DFT results

Crystal & Symmetry & Case & Method & Remark & Result \\
\hline
La₅NS₄ & #166 & - & phonons alone in r2SCAN, at 300 K & - & electron MFP at 300 K from r²SCAN 6.5 nm \\
CsCl-type BiTh & - & - & DFT-LDA & - & formation energy per atom -0.61 eV atom⁻¹ \\
BBaNdO₄ & #187 & - & r²SCAN & 4f moments left out & net magnetization 0.00 Bohr magnetons per atom \\
lead(II) selenate & #88 & temperature: 300 & Boltzmann equation in PET-MAD, on a structure that the potential relaxed and DFT didn't & - & fractional contribution of the wave-like channel to κ_ph at T = 300 K from the BTE using a machine-learning potential (MLP) 20 %; four-phonon scattering fraction for heat-carrying phonons at 300 K (BTE, MLIP) 15 %; phonon mean free path at 50% cumulative lattice thermal conductivity at 300 K (BTE, machine-learning potential) 4.7 nm \\
sulvanite-type copper tantalum sulfide & - & - & PBEsol, quasi-harmonic to first order & - & average linear thermal expansion coefficient at 300 K (PBEsol) 12.5 ppm/°C; linear thermal expansivity α averaged from 300 K to 1000 K using the PBEsol functional 13.2 ppm/°C; PBEsol Grüneisen parameter γ at 300 K 0.89; isochoric thermal pressure coefficient at 300 K calculated with the PBEsol functional 1.65 MPa/K \\
CaLaRh₂P₂ (calcium lanthanum rhodium phosphide) & #44 & - & linear response in PBEsol & - & electron-phonon coupling strength 0.99 \\
RbHgF₃ (rubidium mercury fluoride) & #4 & - & r²SCAN & - & net magnetization 0.00 Bohr magnetons per atom \\
butter of antimony & #194 & - & r2SCAN+D4, averaged at 300 K & - & direction-averaged hole mass 1.24 m_0 \\
Eu-Er-Ga compound Eu₃ErGa₂ & #26 & - & r²SCAN & - & formation energy per atom -0.43 eV atom⁻¹ \\
ordered K₀.₂₅Na₀.₇₅H & #166 & - & r2SCAN+rVV10 & - & density ρ 1.50 g/cm³; decomposition energy (negative if stable) 25 meV per atom; cohesive energy 1.99 eV atom⁻¹ \\
Nb₂Pd₃Se₈ (niobium palladium selenide) & #55 & - & HSE & - & theoretical direct gap E_g^dir 1.14 eV; density ρ 6.12 g/cm³; decomposition energy (negative if stable) -40 meV per atom \\
CsTiF₅ (cesium titanium fluoride) & #123 & - & GGA-PBEsol & - & net magnetization 0.00 Bohr magnetons per atom \\
AuInSnTe₄ (gold indium tin telluride) & #82 & - & r2SCAN+rVV10 & - & average volume per atom 34.0 Å³ per atom \\
Rh-Ga compound RhGa₃ & #63 & - & r2SCAN+D4 & - & density ρ 8.59 g/cm³; decomposition energy (negative if stable) 141 meV per atom; density of states at the Fermi level 0.30 per eV per atom \\
B₂Be₂C & #166 & - & r²SCAN & - & net magnetization 0.00 Bohr magnetons per atom \\
calcium thiocyanate & #71 & - & HSE & - & theoretical direct gap E_g^dir 3.70 eV \\